First-principles data

At the DFT (r2SCAN) level, Cu2La3Rh2Si4 (Immm, #71) shows a real part of the dielectric function at 633 nm of 1.9 and an ε_2 at 633 nm of 13.

At the DFT (r2SCAN) level, WMo (P-1) shows a stiffness matrix element C24 of -0.1 GPa, a stiffness matrix element C25 of -0.3 GPa, a stiffness matrix element C26 of -8.2 GPa, a stiffness matrix element C34 of -0.3 GPa, a stiffness matrix element C35 of 0.5 GPa and a stiffness matrix element C36 of -17.8 GPa.

According to DFT (r2SCAN), the 121Sb Mössbauer spectrum of Al2Pd8Sb (C2/m, #12) has a Sb IS vs. InSb of 1.43 mm/s, an electric quadrupole interaction parameter eQV_zz for antimony of 4.57 mm/s, an electric field gradient V_zz at Sb of -10.4 ×10²¹ V/m² and an asymmetry parameter of the electric field gradient at Sb of 0.27.

At the r2SCAN+U level, MnO3Zn2 (Cc, #9) shows a stiffness matrix element C11 of 201 GPa, a stiffness matrix element C12 of 118 GPa, a stiffness matrix element C13 of 100 GPa, a stiffness matrix element C22 of 201 GPa, a stiffness matrix element C23 of 101 GPa and a stiffness matrix element C33 of 209 GPa.

At the DFT (r2SCAN) level, AuGe12P3Si16 (P1, #1) shows a stiffness matrix element C44 of 55.2 GPa, a stiffness matrix element C55 of 63.2 GPa, a stiffness matrix element C66 of 54.5 GPa, a stiffness matrix element C14 of -1.8 GPa, a stiffness matrix element C15 of -3.1 GPa and a stiffness matrix element C16 of -12.8 GPa.

At the DFT (r2SCAN) level, CaNi4Si6 (I-42m, #121) shows a DOS at the Fermi level of 0.32 per eV per atom.

At the r2SCAN+rVV10 level, PaSnCl6 (R-3) shows an average net Bader charge per Pa atom of 2.50 e, an average net Bader charge per Sn atom of 1.41 e and an average net Bader charge per Cl atom of -0.65 e.

According to DFT (r2SCAN), Ga3InPd (P2_1/m, #11) has a CIELAB lightness of 90, a CIE a* of -1, a CIE b* of 0.00 and a C*_ab of 1.

At the r2SCAN+U level, CeMnO6Pu (P4_2nm, #102) shows a Mn–O nearest-neighbor distance of 1.97 Å, a Pu–O nearest-neighbor distance of 2.05 Å and a Ce–O nearest-neighbor distance of 2.18 Å.

According to r2SCAN+U+rVV10, Br2FeO3Sb2 (P-1, #2) has a m*_e (∥ layers) of 0.60 mₑ, an electron density-of-states effective mass of 1.7 mₑ, an effective density of states for electrons at T = 300 K of 5.4e+19 cm⁻³, a separation between the lowest conduction band and the next one of the same spin of 0.11 eV, a hole effective mass of 11 mₑ and an in-plane hole effective mass of 12 mₑ.

According to DFT (r2SCAN), C3In3Ti2V4 (C2/c, #15) has a 3d-projected electron count per Ti site in the occupied bands of 2.9, a normalized first moment of the occupied Ti 3d projected density of states about E_F of -2.58 eV, a 3d-projected electron count per V site in the occupied bands of 3.9, a normalized first moment of the occupied V 3d projected density of states about E_F of -2.46 eV, a 5s-projected electron count per In site in the occupied bands of 1.1 and a normalized first moment of the occupied In 5s projected density of states about E_F of -5.99 eV.

At the DFT (r2SCAN) level, Ru3Ti2Zr (P4/mmm, #123) shows a real part of the dielectric function at 633 nm of 18 and an ε_2 at 633 nm of 34.

According to DFT (r2SCAN), Sc2Zr2Ag (I4/mmm) has an incompressibility of 81 GPa.

According to DFT (r2SCAN), AsP3Se2Y6 (C2/m, #12) has a normalized first moment of the occupied P 3p projected density of states about E_F of -3.26 eV, a 4p-projected electron count per Se site in the occupied bands of 4.7 and a normalized first moment of the occupied Se 4p projected density of states about E_F of -4.66 eV.

According to hybrid DFT (HSE06), CoGe3Sc3 (C2/m, #12) has a calculated band-gap energy of 0.0 eV.

At the r2SCAN+U level, Bi2CuMnO6 (C2) shows a spontaneous magnetization of 0.39 T.

According to hybrid DFT (HSE06), Bi2ZnTiO6 (Amm2) has a calculated band-gap energy of 3.9 eV.

According to r2SCAN+rVV10 shifted to the HSE06 gap, C6F2N10O10 (P2_1/c, #14) has a direct absorption onset at α = 1 μm⁻¹ of 4.38 eV, a calculated blueshift of the absorption onset from the bandgap of 0.48 eV, a direct absorption onset at α = 10 μm⁻¹ of 4.43 eV, a direct optical absorption coefficient α at λ = 589 nm of 0.00 per μm and a theoretical maximum power conversion efficiency of a 0.5 μm thick solar cell from direct absorption of 0.0 %.

According to DFT (r2SCAN), Cr2Pt8W (Immm, #71) has an enthalpy of formation of -0.3 eV atom⁻¹.

According to DFT (r2SCAN), AgCaGa2 (Cmcm, #63) has a stiffness matrix element C44 of 44.4 GPa, a stiffness matrix element C55 of 50.1 GPa and a stiffness matrix element C66 of 29.5 GPa.

At the DFT (r2SCAN) level, Sr4GeN4 (C2/c) shows an electron density-of-states effective mass of 0.30 mₑ, an effective density of states for electrons at T = 300 K of 4.1e+18 cm⁻³, a CB1–CB2 separation of 0.79 eV, a hole effective mass of 2.2 mₑ, a m_dh* of 5.3 mₑ and an effective DOS N_v (T = 300 K) of 3.1e+20 cm⁻³.

According to hybrid DFT (HSE06), NbS4Tl3 (I-43m, #217) has a calculated smallest direct gap of 3.13 eV, a calculated band gap including spin-orbit coupling of 2.60 eV and a calculated direct band gap with SOC of 2.93 eV. Experiment gives it a band gap of 2.58 eV.

At the r2SCAN+rVV10 shifted to the HSE06 gap level, Cs8Sb2Te (Immm, #71) shows a real part of the refractive index for E ∥ a at 589 nm of 3.00, a n (E ∥ b, λ = 589 nm) of 2.85 and a c-axis refractive index at 589 nm of 3.53.

According to DFT (r2SCAN), AsCoRh (F-43m, #216) has a mean Co Bader volume of 11.7 Å³, a mean Rh Bader volume of 17.0 Å³ and a mean As Bader volume of 14.4 Å³.